Computed values

Crystal; Symmetry; Theory; Result
Ca5Ge3O11; P-1, no. 2; DFT-r2SCAN; "dNN(Ge–O) 1.72 Å; dNN(Ca–O) 2.24 Å"
F2NaO2V; P2_1, no. 4; DFT-r2SCAN; "dNN(V–O) 1.58 Å; dNN(V–F) 1.85 Å; dNN(Na–F) 2.26 Å"
VO(AsO4) (vanadyl arsenate); P2_1/c, no. 14; r2SCAN+rVV10; "dNN(V–O) 1.56 Å; dNN(As–O) 1.68 Å"
AgCa2O6Sb; P2_1/m, no. 11; DFT-r2SCAN; "dNN(Sb–O) 1.94 Å; dNN(Ag–O) 2.00 Å; dNN(Ca–O) 2.29 Å"
CrF8H2Na2; C2/m, no. 12; r2SCAN+U; "dNN(H–F) 0.97 Å; dNN(Cr–F) 1.81 Å; dNN(Na–F) 2.34 Å"
ordered Ba0.8Sr0.2Te; R-3m, no. 166; r2SCAN+rVV10; "dNN(Sr–Te) 3.38 Å; dNN(Ba–Te) 3.50 Å"
Br3CsHg; P3_121, no. 152; r2SCAN+rVV10; "dNN(Hg–Br) 2.54 Å; dNN(Cs–Br) 3.70 Å"
Mg3Nb2O8; C2/m, no. 12; DFT-r2SCAN; "dNN(Nb–O) 1.84 Å; dNN(Mg–O) 2.07 Å"
Ba2NiO6Ru; R-3m, no. 166; r2SCAN+U; "dNN(Ru–O) 1.92 Å; dNN(Ni–O) 2.01 Å; dNN(Ba–O) 2.86 Å"
elpasolite-type F6FeH8N2Na; -; r2SCAN+U; "dNN(N–H) 1.02 Å; dNN(Fe–F) 1.94 Å; dNN(Na–F) 2.32 Å"
Ba2SnS3F2; Pnma; DFT-r2SCAN; "dNN(Sn–S) 2.35 Å; dNN(Ba–F) 2.67 Å"
BaInO3; Pm-3m, no. 221; DFT-r2SCAN; "dNN(In–O) 2.12 Å; dNN(Ba–O) 2.99 Å"